Calculated properties

nitrogen substituting for oxygen in amorphous indium gallium zinc oxide (In:Ga:Zn = 2:1:3), at an O site originally bonded to Zn at 1.98 Å, Zn at 2.02 Å, In at 2.07 Å, In at 2.23 Å by r2SCAN (remark: a learned potential made the glass; not checked against measurements, and a related check on crystals missed; one site in one model) => (+1/-1) thermodynamic transition level above the valence band edge 0.35 eV
amorphous InGaZnO_x (In/Ga/Zn molar ratio 4/1/1), Zn atom (bonded to 4 O; 3.20 Å from the defect) at interstitial H (charge -1; as a hydroxyl; nearest metals Zn at 2.2 Å, In at 2.4 Å, In at 2.6 Å, Ga at 2.7 Å and Zn at 3.2 Å) by HSE06 on r2SCAN geometries (remark: such values missed their lab check; a learned potential made the glass; the structure isn't a minimum in HSE06; metals trap two of the electrons, and in HSE06 such forms are almost never as stable as charge +1; includes a lasting rearrangement of the glass) => ⁶⁷Zn NQCC (C_Q) 27.0 MHz
amorphous In-Ga-Zn oxide (In:Ga:Zn = 2:1:2), O atom (bonded to 1 In, 1 Ga and 2 Zn; to 1 Ga and 2 Zn without the defect; 2.64 Å from the defect) at interstitial H (charge -1; as H on metal; nearest metals Zn at 1.8 Å, In at 1.8 Å, Zn at 3.0 Å, Ga at 3.0 Å and In at 3.0 Å) by r2SCAN (remark: such values missed their lab check; a learned potential made the glass; usually not the lowest form at this charge; includes a lasting rearrangement of the glass; the sign means little, as η is near 1) => electric quadrupole coupling constant C_Q of the O-17 nucleus 3.90 MHz, asymmetry parameter η of the electric field gradient tensor 0.92
single water molecule incorporated molecularly or as two hydroxyl groups in amorphous indium gallium zinc oxide (In:Ga:Zn = 1:1:2), at a site beside a void where it rests at charge 0 as two hydroxyls, with O bonded to Ga at 1.87 Å, Zn at 2.03 Å, and O bonded to Zn at 2.04 Å, Zn at 2.19 Å, In at 2.19 Å by r2SCAN (remark: a learned potential made the glass; not checked against measurements, and a related check on crystals missed; one site in one model; includes a lasting rearrangement of the glass) => total energy of the two-hydroxyl configuration minus that of the molecular configuration -0.24 eV
amorphous oxide of In and Zn in the atomic ratio 2:1, In atom (bonded to 6 O; 3.04 Å from the defect) at interstitial H (charge +1; as a hydroxyl; nearest metals Zn at 2.3 Å, In at 2.6 Å, In at 2.7 Å, In at 2.8 Å and In at 2.8 Å) by r2SCAN (remark: such values missed their lab check, which had only other elements; a learned potential made the glass) => indium-115 quadrupolar coupling C_Q -181 MHz, asymmetry parameter η of the electric field gradient tensor 0.22
uncovered (111) face of iridium, As atom (bonded to 3 H, and to Ir of the surface) of intact adsorbed AsH3, coverage 0.98 per nm² by r2SCAN+rVV10 (remark: at best metastable, as a reacted form is lower) => length of the As–H bond 1.50 Å, distance from adsorbate As to the bonded surface Ir atom 2.37 Å, height along the surface normal, measured from the adsorbate-free slab's topmost heavy atom 2.5 Å
9R Li (R-3m) by PBEsol + Boltzmann transport => electrical resistivity due to phonon scattering at 295 K, current along a 10.3 μΩ cm, c-axis phonon-limited resistivity at 295 K 9.74 μΩ cm, orientationally averaged phonon-limited resistivity at 295 K 10.1 μΩ cm
decomposition of surface-bound O3 to surface-bound O2 and O on Rh(111) with 4.0 coadsorbed Cl atoms per nm², 1.01 nm² cell by harmonic transition-state theory on rev-vdW-DF2 (remark: this method missed its lab check on clean surfaces' barriers; an adsorbed state may be short-lived; it may split as it lands; a stray imaginary mode, so a lower structure may lie near; no saddle was found on the path) => log10 of the forward rate coefficient in s⁻¹ at 200 °C 12.3, log10 of the forward rate coefficient in s⁻¹ at 300 °C 12.6, log10 of the forward rate coefficient in s⁻¹ at 400 °C 12.8
Si(100)-(2×1), with one Cl on each dimer atom, removal of one surface atom as SiCl(g), 1.18 nm² cell by RPBE//r2SCAN+rVV10 (remark: not checked against measurements; an upper bound) => E_rem, lowest value among the sites found, any ligands sourced from the surface 5.05 eV
h-BN (P63/mmc), La on B's site by HSE06 (remark: the carriers may be the host's own) => zero-phonon line energy E_ZPL for capture of an electron by the defect with charge +1 4.74 eV, lattice relaxation energy for electron capture by the +1 charge state 0.76 eV, mean phonon energy ħω for electron capture at q = +1 112 meV, lower bound to the Huang-Rhys S factor for electron capture at a centre in charge state +1 6.9, classical electron capture barrier ΔE_b (initial charge +1) 5.17 eV, peak emission energy E_em for electron capture at charge +1 (if radiative) 3.98 eV
gaseous WO(OMe), name: methoxooxotungsten by ωB97M-V//ωB97X-D3(BJ) => multiplicity of the electronic ground state 4
amorphous In-Ga-Zn oxide (In:Ga:Zn = 3:1:2), O atom (bonded to 3 In; 3.44 Å from the defect) at an O vacancy holding two H (charge +2; as one H on metal and a hydroxyl; the missing O was bonded to 2 In and 1 Ga; nearest metals In at 2.1 Å, In at 2.4 Å, Ga at 2.4 Å, Ga at 3.2 Å and Zn at 3.5 Å) by LAK on r2SCAN geometries (remark: such values missed their lab check; a learned potential made the glass) => electric quadrupole coupling constant C_Q of the O-17 nucleus 4.42 MHz
reaction Ru(acac)2(CO)2(g) + 4 Al(CH3)2Cl(g) + H2(g) → RuAl2(s) + 2 Al(CH3)Cl2(g) + 2 CH3CCC(CH3)O(g) + 2 CO(g) + 6 CH3(g) + 2 H2O(g), acac: acetylacetonate by optB88-vdW//rev-vdW-DF2 (remark: this method missed its lab check, putting depositions too far uphill) => ΔE_elec of reaction 15.25 eV, Gibbs reaction energy at 200 °C, all gases at 1 bar each 8.68 eV, Gibbs reaction energy at 300 °C, all gases at 1 bar each 7.46 eV, Gibbs reaction energy at 400 °C, all gases at 1 bar each 6.25 eV
wurtzite-structure GaN with 16.7% of its cation sites occupied by Lu, (0001) film at -2% biaxial strain, one quasi-random Ga40Lu8N48 cell, single domain by r2SCAN (remark: not checked against measurements) => stiffness matrix element C11 324 GPa, stiffness matrix element C12 153 GPa, stiffness matrix element C13 120 GPa, stiffness matrix element C33 334 GPa, stiffness matrix element C44 73 GPa
Mo (Im-3m), O_i migration, at the highest saddle for diffusion in three dimensions, O next to 4 Mo by r2SCAN => lower local-mode energy ħω_⊥ of oxygen transverse to the path (frozen host) 78 meV, upper local-mode energy ħω_⊥ of oxygen transverse to the path (frozen host) 87 meV
SiH3(ads) on IrSi(011) (b < a < c setting) with outermost Si layer by rev-vdW-DF2 (remark: some starts fell apart, so it may be short-lived) => d_min(Si–Ir), adsorbate Si to surface Ir 2.36 Å, d_min(H–Ir), adsorbate H to surface Ir 1.72 Å, length of the longest Si-H bond within the adsorbed species 1.78 Å